Computed values

According to DFT-r2SCAN, monoclinic Co3In in P21/m has a formation energy of 0.1 eV/atom.